First-principles data

Crystal	Space group	Case	Functional	Result
Σ7 (321)[-111] symmetric tilt grain boundary in fcc Cu	-	pulled along its normal at 0 K with the lateral lattice held, 50-site bicrystal 4.4 Å across at its narrowest with boundaries 12 Å apart, 450 eV cutoff, strain counted from the clean bicrystal's length	r2SCAN	most-elongated Cu-Cu bond distance at a strain of 0% 2.59 Å; largest void radius r_void to the nearest atomic center at ε = 0% 1.9 Å
CuZn	Pm-3m	in tension along [100], other stresses relaxed	r2SCAN	length of the most stretched Cu–Cu bond at 5% tensile strain 3.065 Å; length of the most stretched Cu–Cu bond at 7.5% tensile strain 3.138 Å